DFT-r2SCAN gives a substitutional niobium impurity at the tin site in BaB2SnO6 (space group R-3, rhombohedral) (substituted fraction x = 1/4) a cell length a of 5.087 Å, a lattice parameter c of 17.27 Å, a mean dopant–neighbour distance over the 6 closest atoms of 2.045 Å and a relative variation of the volume per atom of -0.219 %.
AM05 predicts that a (100)-oriented slab of Ga3ZnLa (≈9 Å thick, Ga → Tl substitution at the outermost Ga sites) has a work function of 3.64 eV.
r2SCAN+SOC gives the (10-10) MAX-phase GaV2C surface (film thickness 7.5 Å) (remark: doubtful: it includes the strain energy of another functional's geometry) an E_surf of 3.09 J m-2.
DFT-PBEsol predicts that FeRuLaP2 (space group I-4m2, tetragonal) has a volume per atom of 16.3 Å³/atom.
PET-OMat-S (machine-learned potential) gives the (0 0 1) B19 IrW surface (film thickness 9.6 Å) an E_surf of 2.46 J m-2.
DFT-r2SCAN gives the (001) surface of PdCuSn (space group I4/mmm) (6.8 Å film) an E_surf of 0.76 J m-2.
BEEF-vdW gives a substitutional lanthanum impurity at the strontium site (12-fold site) in Sr3Ba11 (space group C2/m, monoclinic) (substituted fraction x = 1/6) a DOS near EF (about ±0.4 eV) of 1.885 states/eV per atom.
r2SCAN+D3(BJ) predicts that a 2D sheet of Mo2TaS3Se3 (space group Cm, monoclinic) (1L) has a formation enthalpy of -0.88 eV/atom.
MGGAC gives a neutral Os interstitial in Sr2OsH6 (space group Fm-3m) (72-atom cell) a net spin magnetic moment per cell of 1.992 Bohr magnetons and a maximum local spin moment of 1.144 Bohr magnetons.
PET-OMAD-S (machine-learned potential) predicts that ZnMg5Hg2Cd2Se10 (space group Pm, monoclinic) has a Hill shear modulus of 13.82 GPa, a VRH Young's modulus of 37.85 GPa, a largest normal-mode wavenumber at the simulation cell's Brillouin-zone center of 305.8 cm-1, an E_mix (ref. CdHgZn3Se5 and CdHgMg3Se5, both R3m) of 3.443 meV/atom, a Poisson's ratio (Hill) of 0.370 and a longitudinal acoustic velocity (polycrystalline average) of 3.660 km s⁻¹.
MACE-MPA-0 (machine-learned potential) predicts that a substitutional copper impurity at the aluminum site in Al2Co3Mo3 (space group R32, rhombohedral) (substituted fraction x = 1/8) has a substitution energy of 1.17 eV.
r2SCAN+SOC predicts that the (1 0 0) PtZr2Si2 surface (space group Immm, orthorhombic) (film thickness 3.8 Å) (remark: doubtful) has a DOS near EF (about ±0.2 eV) of 0.866 states/eV per atom.
DFT-PBEsol predicts that the (1 1 0) RuMnNbTi surface (space group F-43m, cubic) (film thickness 6.5 Å) has a DOS near EF (about ±0.2 eV) of 0.948 states/eV per atom, a degree of spin polarisation around EF of -32.27 % and a maximum local spin moment of 2.134 Bohr magnetons.
DFT (LDA) predicts that a substitutional tellurium impurity at the phosphorus site in GaIn3PSb3 (space group R3m, rhombohedral) (substituted fraction x = 1/4) (remark: doubtful: it includes the strain energy of another functional's geometry) has a substitution energy of -0.05 eV.
DFT-r2SCAN gives Tl2Li4ICl5 (space group I-42m, tetragonal) (remark: doubtful) a directionally averaged hole effective mass (harmonic mean) of 1.831 mₑ.
PBEsol+D3(BJ) gives the (101) surface of Ag9Cu (space group P4/mmm) (11.3 Å film) a DOS near EF (about ±0.2 eV) of 0.296 states/eV per atom.
r2SCAN+rVV10 gives a neutral antimony-site vacancy in Ni3Sb (space group Pm-3n, cubic) (32-atom simulation cell) (remark: doubtful: the average over energy may be far from the value at the Fermi level itself, and can even change the other way) a DOS near EF (about ±0.4 eV) of 1.305 states/eV per atom.
DFT-r2SCAN gives Ba2CrO3F (space group P4/nmm) a magnetic moment per atom of 0.43 μ_B/atom.
PBEsol+DMFT gives a sheet of HfZrV2S8 (space group C2/m) (2 layers) a largest screened d-shell local moment in the paramagnetic phase of 0.883 Bohr magnetons, a largest instantaneous d-electron local moment of 1.899 Bohr magnetons and a quasiparticle mass renormalisation of 1.936.
MACE-MPA-0+D3(BJ) (machine-learned potential) gives O substituting for N (next to 6 Sc) in Sc6AlN7 (space group R-3) (1 in 14) a substitution energy of -3.35 eV.
DFT-PBEsol gives a neutral silver-site vacancy (site 3 of 3) in Ag5Pt3 (space group R-3m, rhombohedral) (32-atom simulation cell) a DOS near EF (about ±0.4 eV) of 0.447 states/eV per atom.
TM predicts that a substitutional boron impurity at the oxygen site in tetragonal barium dioxide (substituted fraction x = 1/16) (remark: doubtful: the moment doesn't fit the electron count, so bands are partly filled on this k-mesh) has a net spin magnetic moment per cell of 0.779 Bohr magnetons and a maximum local spin moment of 0.143 Bohr magnetons.
DFT-r2SCAN gives a substitutional tin impurity at the germanium site (4-fold site) in GaCo4Y2Ge3 (space group C222, orthorhombic) (substituted fraction x = 1/9) a cell length a of 5.648 Å, a cell parameter along the b axis of 5.653 Å, a lattice parameter c of 9.855 Å, a mean dopant–neighbour distance over the 4 closest atoms of 2.526 Å and a relative variation of the volume per atom of 1.650 %.
DFT-HSE06 predicts that a neutral aluminum-site vacancy (site 1 of 7) in Al7InP2As6 (space group R3m, rhombohedral) (48-atom simulation cell) has a calculated widest gap in the density of states around EF of 1.018 eV and a calculated electronic gap between occupied and empty levels of 0.000 eV.
PET-OMat-S (machine-learned potential) predicts that Fe2Pd5Ni (space group I4/mmm, tetragonal) has a volume per atom of 14.1 Å³/atom.
DFT-PBEsol gives the (10-10) surface of CaCuIn (space group P-62m) (19.1 Å film) an E_surf of 0.98 J m-2.
DFT-r2SCAN gives the (1 0 1) ZnCu4La5 surface (space group P4/mmm, tetragonal) (film thickness 7.1 Å) a work function of 3.21 eV.
PET-OMat-S (machine-learned potential) gives the (110) surface of Sr3Au2Sn (space group P4/mmm) (8.0 Å film) an E_surf of 0.38 J m-2.
DFT-PBEsol gives a (110)-oriented slab of AgZr2Hf (~9 Å thick) a cell length a of 4.448 Å, a cell parameter along the b axis of 8.347 Å, a mean nearest-neighbor separation of 2.939 Å and a thickness between the outermost atoms of 6.627 Å.
r2SCAN+SOC gives the (11-20) InZr4GeN2 surface (space group P-6m2, hexagonal) (film thickness 8.1 Å) a DOS near EF (about ±0.2 eV) of 0.512 states/eV per atom.
DFT-r2SCAN gives a substitutional copper impurity at the rhodium site in Rh2Ir9Fe (space group P4/mmm, tetragonal) (substituted fraction x = 1/8) (remark: doubtful) a net spin magnetic moment per cell of 14.08 Bohr magnetons.
DFT-HSE06 gives a substitutional tantalum impurity at the titanium site in A15 PtTi3 (substituted fraction x = 1/24) a substitution energy of 0.03 eV.